Computed values

PBEsol predicts that Ta substituting for Ti in TiSi2O6 (space group C222) (1 in 4) has a length of lattice vector a of 5.072 Å, a lattice parameter b of 9.578 Å, a unit cell dimension c of 5.927 Å, a doped-site bond distance d_avg, averaged over the 4 nearest neighbours of 1.902 Å and a relative variation of the volume per atom of 0.718 %.

PBEsol gives the (110) facet of body-centered cubic Sr (6.6 Å slab) a work function φ of 2.47 eV. As measured, Sr (phase not stated) has a work function of 2.59 eV (polycrystal, less well substantiated, thermionic).

MACE-MPA-0 (machine-learned potential) gives a neutral N vacancy (site 7 of 8) in SnGe5N8 (space group Pm) (28-atom cell, from the pure elements) an E_f of 1.78 eV.

PBE gives HfZrNi2Al2 (space group P-62m) a density of electronic states g(E) within roughly 0.4 eV on either side of the Fermi level of 0.523 states/eV per atom.

HSE06 gives I substituting for Se (site 4 of 4) in a sheet of BiSb3Se4Te2 (1 in 8) a calculated largest Eg near the Fermi energy of 1.039 eV and a calculated gap between the highest occupied and lowest unoccupied levels of 0.000 eV.

PBE gives the neutral V_As defect (4-fold site) in Zn4ZrP2As2 (space group P4/mmm) (supercell of 36 atoms) a density of electronic states g(E) within roughly 0.4 eV on either side of the Fermi level of 0.250 states/eV per atom.

PBE gives the (001) facet of SiGe (space group C2/c) (8.3-Å-thick slab passivated with hydrogen) a calculated min. direct gap of 1.438 eV.

PBEsol predicts that the neutral I_Pt defect in vacancy-ordered double perovskite Rb2PtI6 (supercell of 36 atoms) has a calculated gap between the highest occupied and lowest unoccupied levels of 0.000 eV.

PBE gives a (010) surface slab of Ta2O5 (tantalum oxide) (roughly 13 Å in thickness, outermost O sites occupied by Se) a density of electronic states g(E) within roughly 0.2 eV on either side of the Fermi level of 0.390 states/eV per atom.

optB86b-vdW gives the (11-20) surface of GeSiCSn (space group R3m) (7.4 Å film) an electron affinity (EA) of 4.51 eV.

RPBE gives BaSrHfZrO6 (space group F-43m) (remark: doubtful: the cell and its end members may not have kept one structure) an alloy formation enthalpy from the Fm-3m parent compounds BaSrHf2O6 and BaSrZr2O6 of -0.124 meV/atom.

PBEsol predicts that the (11-20) facet of GaBAsSb (space group R3m) (3.8 Å slab) has a surface energy γ of 0.65 J m-2.

PBE gives a (110) surface slab of BaS (barium sulfide) (roughly 11 Å in thickness, outermost Ba sites occupied by Pb) an E_vac − E_VBM of 5.18 eV.

LDA gives a 2D sheet of CrSBr (space group Pmmn) (2L) an electron affinity (EA) of 5.64 eV.

PBE predicts that the (11-20) surface of CdZnSe2 (space group R3m) (4.2 Å film) has an average nearest-neighbor distance of 2.454 Å, a separation of the film's two opposite outermost atomic planes of 2.709 Å and a shortest nearest-neighbor distance of 2.398 Å.

PBE+rVV10L predicts that the neutral V_N defect (next to 2 In and 4 Sc) in Sc4InN5 (scandium indium nitride) (space group C2/m) (supercell of 30 atoms) has a calculated largest Eg near the Fermi energy of 0.459 eV and a calculated gap between the highest occupied and lowest unoccupied levels of 0.000 eV.

PET-OMAD-S (machine-learned potential) gives the neutral N_C defect (site 2 of 3) in HfTi5C3N3 (space group Pm) (24-atom supercell, elemental reference states) an E_f of -2.09 eV.

revTPSS gives SnBiSbTe4 (space group R3m) a calculated largest Eg near the Fermi energy of 0.278 eV and a calculated gap between the highest occupied and lowest unoccupied levels of 0.278 eV.

PBE predicts that the (010) facet of CoAs (cobalt arsenide) (space group Pnma) (3.5 Å slab) has a work function φ of 4.91 eV.

HSE06@PBE predicts that the Cd_Ga defect in In3GaSe2S2 (space group Pm) (1 out of 4) has a calculated largest Eg near the Fermi energy of 1.603 eV, a calculated gap between the highest occupied and lowest unoccupied levels of 0.519 eV, a net magnetic moment of the simulation cell (spin only) of 1 μ_B and a largest local spin magnetic moment μ_spin of 0.085 μ_B.

r2SCAN gives the (101) facet of CuO (copper oxide) (space group P42/mmc) (7.6 Å slab) (remark: doubtful: it includes the strain energy of another functional's geometry) a surface energy γ of 0.79 J m-2.

PBEsol predicts that the (110) facet of zinc-blende HgS (10.4 Å slab) has an electron affinity (EA) of 5.03 eV.

CHGNet 0.3.0 (machine-learned potential) predicts that CuVOTe (space group P4/nmm) has a V/N of 16.7 Å³/atom.

rVV10 gives the (100) facet of umangite (Cu3Se2) (12.5 Å slab) (remark: doubtful: it includes the strain energy of another functional's geometry) a surface energy γ of 1.09 J m-2.

PET-OMat-S (machine-learned potential) gives Ni3Pt5GeSi3 (space group Pm) a ΔHf of -0.50 eV per atom.

PBE gives the neutral V_Y defect in YRu2Si2 (yttrium ruthenium silicide) (space group I4/mmm) (supercell of 25 atoms) a density of electronic states g(E) within roughly 0.4 eV on either side of the Fermi level of 0.517 states/eV per atom.

HSE06 gives Pb4Se3S (space group Pm-3m) (remark: doubtful: it includes the strain energy of another functional's geometry) an alloy formation enthalpy from the Fm-3m parent compounds PbS and PbSe of 8.450 meV/atom.

PBE gives the (010) facet of InGa2As3 (indium gallium arsenide) (space group Imm2) (6.2 Å slab) a surface energy γ of 0.56 J m-2.

PBEsol gives the (001) facet of TiO2 (titanium oxide) (space group Pnma) (13.5 Å slab) a surface energy γ of 0.78 J m-2. As measured, TiO2 (rutile, P42/mnm) has a mean surface energy of 2.2 J/m² (calorimetry).

r2SCAN gives WMo3 (space group C2/m) a length of lattice vector a of 9.487 Å, a lattice parameter b of 4.463 Å, a unit cell dimension c of 6.320 Å, a mass per unit volume of 12.42 g/cm³, an average nearest-neighbor distance of 2.733 Å and an angle β between the conventional lattice vectors a and c of 109.5 deg.

r2SCAN gives a 2D sheet of HfZrSn2Te8 (hafnium zirconium tin telluride) a density of electronic states g(E) within roughly 0.4 eV on either side of the Fermi level of 0.315 states/eV per atom.

PBE gives Na2CuO2 (sodium copper oxide) (space group Immm) a V/N of 13.5 Å³/atom.